Computed values

## amorphous InGaO_x (In/Ga = 1/1), O atom (bonded to 3 In and 1 Ga; 3.74 Å from the defect) at an O vacancy (charge 0; the missing O was bonded to 3 In and 1 Ga; nearest metals Ga at 1.6 Å, In at 2.1 Å, In at 2.6 Å, In at 2.6 Å and Ga at 3.6 Å)
HSE06 on r2SCAN geometries results
remark: such values missed their lab check; a learned potential made the glass
¹⁷O quadrupole coupling constant (C_Q): -1.71 MHz

## amorphous oxide with a metal composition of In:Ga:Zn = 1:4:1, O atom (bonded to 3 Ga at 1.85 to 1.86 Å), defect-free, melt-quenched sample 6
r2SCAN results
remark: such values missed their lab check; a learned potential made the glass
¹⁷O quadrupole coupling constant (C_Q): 5.08 MHz
EFG tensor asymmetry: 0.22

## Ga2O3 in the amorphous phase, O atom (bonded to 3 Ga; 3.97 Å from the defect) at interstitial H (charge -1; as H on metal; nearest metals Ga at 1.6 Å, Ga at 2.0 Å, Ga at 2.7 Å, Ga at 2.9 Å and Ga at 2.9 Å)
LAK on r2SCAN geometries results
remark: such values missed their lab check; a learned potential made the glass; usually not the lowest form at this charge
¹⁷O quadrupole coupling constant (C_Q): 5.36 MHz

## amorphous GaZnO_x (Ga/Zn = 1/5), O atom (bonded to 3 Zn; to 4 Zn without the defect; 2.69 Å from the defect) at an O vacancy (charge +2; the missing O was bonded to 4 Zn; nearest metals Zn at 1.9 Å, Zn at 2.0 Å, Zn at 2.3 Å, Zn at 2.4 Å and Ga at 2.9 Å)
LAK on r2SCAN geometries results
remark: such values missed their lab check; a learned potential made the glass
¹⁷O quadrupole coupling constant (C_Q): 2.79 MHz

## amorphous GaZnO_x (Ga/Zn = 1/2), O atom (bonded to 1 Ga and 3 Zn; to 1 Ga and 2 Zn without the defect; 2.49 Å from the defect) at interstitial H (charge -1; as H on metal; nearest metals Zn at 1.7 Å, Ga at 1.7 Å, Ga at 2.7 Å, Zn at 2.8 Å and Zn at 3.1 Å)
r2SCAN results
remark: such values missed their lab check; a learned potential made the glass; usually not the lowest form at this charge
¹⁷O quadrupole coupling constant (C_Q): 2.92 MHz
EFG tensor asymmetry: 0.46

## amorphous GaZnO_x (Ga/Zn = 2/1), O atom (bonded to 2 Ga and 1 Zn; 3.51 Å from the defect) at interstitial H (charge +1; as a hydroxyl; nearest metals Zn at 2.4 Å, Ga at 2.5 Å, Ga at 2.8 Å, Ga at 2.8 Å and Ga at 2.9 Å)
HSE06 on r2SCAN geometries results
remark: such values missed their lab check; a learned potential made the glass; includes a lasting rearrangement of the glass
¹⁷O quadrupole coupling constant (C_Q): 2.30 MHz

## amorphous oxide with a metal composition of In:Ga:Zn = 1:3:6, O atom (bonded to 1 Ga and 2 Zn; 2.62 Å from the defect) at an O vacancy with one H 4.2 Å away (charge -1; as H on metal; the missing O was bonded to 1 Ga and 3 Zn; the metals nearest to the vacant site are Zn at 1.4 Å, Zn at 1.4 Å, Zn at 1.6 Å, Zn at 3.4 Å and Zn at 3.4 Å)
r2SCAN results
remark: such values missed their lab check; a learned potential made the glass; metals trap two of the electrons, and in HSE06 such forms are almost never as stable as charge +1
¹⁷O quadrupole coupling constant (C_Q): 4.83 MHz
EFG tensor asymmetry: 0.59

## amorphous In-Ga-Zn oxide (In:Ga:Zn = 10:1:1), O atom (bonded to 4 In at 2.12 to 2.21 Å), defect-free, quenched sample 6
HSE06 on r2SCAN geometries results
remark: such values missed their lab check; a learned potential made the glass
¹⁷O quadrupole coupling constant (C_Q): 2.15 MHz

## amorphous InGaO_x (In/Ga = 1/5), O atom (bonded to 3 Ga at 1.85 to 1.95 Å), defect-free, melt-quenched sample 3
HSE06 on r2SCAN geometries results
remark: such values missed their lab check; a learned potential made the glass
¹⁷O quadrupole coupling constant (C_Q): 7.42 MHz

## amorphous oxide with a metal composition of In:Ga:Zn = 1:1:2, O atom (bonded to 1 Ga and 3 Zn; 2.78 Å from the defect) at interstitial H (charge -1; as H on metal; nearest metals Zn at 1.8 Å, Zn at 1.8 Å, Zn at 2.5 Å, Zn at 2.7 Å and In at 3.0 Å)
r2SCAN results
remark: such values missed their lab check; a learned potential made the glass; usually not the lowest form at this charge
¹⁷O quadrupole coupling constant (C_Q): -2.73 MHz
EFG tensor asymmetry: 0.05

## amorphous oxide with a metal composition of In:Ga:Zn = 1:3:2, O atom (neighbours Ga at 1.85 Å (which has 4 O), Zn at 2.07 Å (5 O), In at 2.09 Å (5 O); 2.43 Å from the defect) at an O vacancy (charge +2; the missing O was bonded to 1 In and 2 Ga; nearest metals Ga at 2.4 Å, In at 2.5 Å, Ga at 2.5 Å, Zn at 2.9 Å and Zn at 3.3 Å)
LAK on r2SCAN geometries results
remark: such values missed their lab check; a learned potential made the glass
¹⁷O quadrupole coupling constant (C_Q): 4.05 MHz
EFG tensor asymmetry: 0.64

## amorphous GaZnO_x (Ga/Zn = 5/1), O atom (bonded to 2 Ga and 1 Zn; 3.17 Å from the defect) at an O vacancy (charge 0; the missing O was bonded to 2 Ga and 1 Zn; nearest metals Ga at 1.3 Å, Zn at 1.8 Å, Ga at 2.4 Å, Ga at 2.9 Å and Zn at 3.5 Å)
HSE06 on r2SCAN geometries results
remark: such values missed their lab check; a learned potential made the glass
¹⁷O quadrupole coupling constant (C_Q): 4.93 MHz

## amorphous In-Ga-Zn oxide (In:Ga:Zn = 5:1:6), O atom (bonded to 2 In and 2 Zn at 1.95 to 2.16 Å), defect-free, quenched sample 5
HSE06 on r2SCAN geometries results
remark: such values missed their lab check; a learned potential made the glass
¹⁷O quadrupole coupling constant (C_Q): 0.84 MHz

## amorphous oxide with a metal composition of In:Ga:Zn = 5:1:3, O atom (bonded to 3 In and 1 Zn; 3.64 Å from the defect) at an O vacancy (charge +2; the missing O was bonded to 2 In and 2 Zn; nearest metals Zn at 2.4 Å, In at 2.6 Å, Zn at 2.6 Å, In at 2.7 Å and In at 3.3 Å)
r2SCAN results
remark: such values missed their lab check; a learned potential made the glass; includes a lasting rearrangement of the glass; the sign means little, as η is near 1
¹⁷O quadrupole coupling constant (C_Q): 3.53 MHz
EFG tensor asymmetry: 0.90

## In2O3 in the amorphous phase, O atom (bonded to 4 In; 3.52 Å from the defect) at an O vacancy holding one H (charge -1; as H on metal; the missing O was bonded to 3 In; nearest metals In at 1.7 Å, In at 1.9 Å, In at 2.2 Å, In at 3.3 Å and In at 3.7 Å)
HSE06 on r2SCAN geometries results
remark: such values missed their lab check; a learned potential made the glass; the structure isn't a minimum in HSE06; it may ionize in a larger cell; metals trap two of the electrons, and in HSE06 such forms are almost never as stable as charge +1; the sign means little, as η is near 1
¹⁷O quadrupole coupling constant (C_Q): 2.85 MHz

## amorphous oxide with a metal composition of In:Ga:Zn = 3:1:1, O atom (bonded to 2 In, 1 Ga and 1 Zn; 3.99 Å from the defect) at an O vacancy with one H 3.9 Å away (charge +1; as H on metal; the missing O was bonded to 1 In and 3 Zn; the metals nearest to the vacant site are Zn at 2.0 Å, Zn at 2.1 Å, Zn at 2.4 Å, In at 2.5 Å and In at 3.0 Å)
HSE06 on r2SCAN geometries results
remark: such values missed their lab check; a learned potential made the glass
¹⁷O quadrupole coupling constant (C_Q): 2.38 MHz

## amorphous oxide with a metal composition of In:Ga:Zn = 2:1:3, O atom (bonded to 1 Ga and 3 Zn; 3.13 Å from the defect) at an O vacancy (charge 0; the missing O was bonded to 1 In and 2 Zn; nearest metals Zn at 1.2 Å, In at 1.8 Å, Zn at 2.5 Å, Zn at 3.3 Å and Zn at 3.3 Å)
LAK on r2SCAN geometries results
remark: such values missed their lab check; a learned potential made the glass
¹⁷O quadrupole coupling constant (C_Q): -2.31 MHz

## amorphous oxide with a metal composition of In:Ga:Zn = 4:1:1, O atom (bonded to 3 In and 1 Zn; 3.14 Å from the defect) at interstitial H (charge +1; as a hydroxyl; nearest metals Ga at 2.3 Å, Ga at 2.6 Å, In at 2.7 Å, Zn at 3.2 Å and In at 3.2 Å)
r2SCAN results
remark: such values missed their lab check; a learned potential made the glass
¹⁷O quadrupole coupling constant (C_Q): -3.11 MHz
EFG tensor asymmetry: 0.51

## amorphous oxide with a metal composition of In:Ga:Zn = 2:3:1, O atom (bonded to 2 In and 2 Ga; 2.74 Å from the defect) at an O vacancy (charge +2; the missing O was bonded to 1 In and 2 Ga; nearest metals Ga at 1.9 Å, Ga at 2.3 Å, In at 2.5 Å, In at 3.0 Å and Ga at 3.2 Å)
LAK on r2SCAN geometries results
remark: such values missed their lab check; a learned potential made the glass
¹⁷O quadrupole coupling constant (C_Q): -1.80 MHz

## amorphous InGaO_x (In/Ga = 2/1), O atom (bonded to 2 In and 1 Ga at 1.87 to 2.16 Å), defect-free, melt-quenched sample 4
r2SCAN results
remark: such values missed their lab check; a learned potential made the glass
¹⁷O quadrupole coupling constant (C_Q): 2.11 MHz
EFG tensor asymmetry: 0.69

## amorphous InZnO_x (In/Zn = 1/5), O atom (bonded to 2 In and 2 Zn at 1.96 to 2.23 Å), defect-free, melt-quenched sample 5
HSE06 on r2SCAN geometries results
remark: such values missed their lab check; a learned potential made the glass
¹⁷O quadrupole coupling constant (C_Q): 4.45 MHz

## amorphous In-Zn oxide (In:Zn = 1:1), O atom (bonded to 4 In; 2.76 Å from the defect) at an O vacancy holding two H (charge +2; as one H on metal and a hydroxyl; the missing O was bonded to 3 In and 1 Zn; nearest metals Zn at 1.8 Å, In at 2.2 Å, In at 2.3 Å, In at 2.8 Å and In at 3.0 Å)
HSE06 on r2SCAN geometries results
remark: such values missed their lab check; a learned potential made the glass
¹⁷O quadrupole coupling constant (C_Q): -2.25 MHz

## amorphous In-Ga-Zn oxide (In:Ga:Zn = 1:2:1), O atom (bonded to 2 Ga and 1 Zn; 3.68 Å from the defect) at an O vacancy holding two H (charge +2; as one H on metal and a hydroxyl; the missing O was bonded to 2 Ga and 1 Zn; nearest metals Ga at 1.6 Å, Zn at 2.7 Å, Ga at 2.8 Å, Ga at 2.8 Å and Ga at 3.1 Å)
HSE06 on r2SCAN geometries results
remark: such values missed their lab check; a learned potential made the glass
¹⁷O quadrupole coupling constant (C_Q): 5.18 MHz

## amorphous In-Ga oxide (In:Ga = 1:2), O atom (bonded to 3 Ga at 1.85 to 1.91 Å), defect-free, quenched sample 7
HSE06 on r2SCAN geometries results
remark: such values missed their lab check; a learned potential made the glass
¹⁷O quadrupole coupling constant (C_Q): 5.78 MHz